Simulation summary

When a FrK₂H₃(112̄0) slab (space group P3̄m1) (6.2 Å thick) is calculated with DFT (r2SCAN), the surface energy per unit area is 0.27 J/m². We ran LAK on a Li₂CN₂(100) slab (space group I4/mmm) (7.3 Å thick) (remark: doubtful: it includes the strain energy of another functional's geometry) and found that its surface energy per unit area is 0.47 J/m².